First-principles data

At the HSE06 level, the point defect Hf_Si in 3C-silicon carbide (charge state q = 0) (remark: from a small supercell, whose images affect the defect strongly) shows an isotropic on-site force constant of Hf of 29.2 eV/Å².